Mg segregated to the Σ3 (111)[1-10] symmetric tilt GB in body-centred cubic Mo, sitting substitutionally on Mo positions, solute excess counted as 5.82 solute atoms per nm² | r2SCAN | shortest Mg-Mo distance: 2.87 Å | Bader charge of the Mg solute: 1.55 e | expansion normal to the boundary, relative to the clean one: 0.07 Å